Calculated properties

Formula & Space group & Functional & Remark & Hole mass (harmonic mean over directions) [m_e] \\
\hline
tetragonal Hf2PbBaO6 & P4/mmm, No. 123 & r2SCAN meta-GGA & doubtful & 1.607 \\